Calculated properties

3C-CSi (F$\bar{4}$3m), complex formed by phosphorus on the silicon site and a missing silicon atom, 3C structure, net charge -1, Cs-symmetric geometry
functional: DFT-r2SCAN
d$_{min}$(P–C) at the defect: 1.704 Å
net integrated spin magnetization: 2 Bohr magnetons